CaTlSeCl (R3m, #160), with the lattice vectors of CaTlSeBr by HISS => computed smallest direct gap 3.663 eV
Ag₃As (Pm3̄m, #221) by AK13 => computed smallest direct gap 2.362 eV
Rb₂NaAgTiTe₄ (C222, #21) by HSE => computed smallest direct gap 1.717 eV
LiBaSb (P6₃/mmc, #194) by r²SCAN => computed smallest direct gap 1.266 eV
CsO₄Br (F4̄3m, #216), with the lattice vectors of CsO₄Cl by HSE => computed smallest direct gap 5.680 eV
greenockite (CdS), strained +2.25% in shear between [0001] and [11̄00] by r²SCAN => computed smallest direct gap 1.594 eV; vs experiment: unstrained CdS (hexagonal, P63mc): band gap 2.42 eV
Hg₂Zn₄S₃Se₃ (P3m1, #156), under uniaxial strain of +1% in the [0001] direction by DD-r²SCANH => computed smallest direct gap 1.699 eV
Te₂As₂S (R3̄m, #166) by HISS+SOC => computed smallest direct gap 0.973 eV
TlSbF₄ (C2, #5), with the lattice vectors of TlAsF₄ by HSE => computed smallest direct gap 4.868 eV
ordered Mg₀.₅Cd₀.₅S₀.₂₅Se₀.₇₅ (P3m1, #156), (112̄0)-plane biaxial strain: +1% by r²SCAN+D4 => computed smallest direct gap 1.717 eV
In₂S₃ (I4₁md, #109) by HSE => computed smallest direct gap 2.916 eV; vs experiment: In2S3 (β, I41/amd): smallest direct gap 2.0 eV (300 K, optical)
ZnGa₂STe₂Se (P1, #1), (100)-plane biaxial strain: +0.8% by GGA-PBEsol => computed smallest direct gap 0.953 eV